DFT results

According to HSE06, ordered CdS0.5Se0.5 [P-4m2, no. 115] (ε_biax = +4.5% in the (110) plane, all other strains zero) has a theoretical energy band gap of 1.44 eV. According to HSEsol, TiCoSi (titanium cobalt silicide) [P63mc, no. 186] has a theoretical energy band gap of 0.00 eV. At the HSE06 level, Cu7Ge (copper germanide) [Fm-3m, no. 225] (+2.25% shear, axes [110] and [001]) shows a theoretical energy band gap of 0.00 eV. At the PBEsol level, Ta2W2Ru intermetallic [I4/mmm, no. 139] shows a theoretical energy band gap of 0.00 eV.